Calculated properties

Task: estimate the HSE06 result for KY(SeO₃)₂(100) [Pnma] (terminated by Se over O, 2 O and Y, from the bulk band edges).
Answer: ionization energy 7.0 eV

Task: estimate the HSE06 result for YBiO₃(010) [Pnma] (terminated by a half-occupied layer of BiO over O, from the bulk band edges).
Answer: ionization energy 5.2 eV